GaAlNP (P3m1), +3% uniaxial strain along [0001] by DFT (PBEsol) => softest optical mode frequency at q = 0 (negative if unstable) 117.5 cm^-1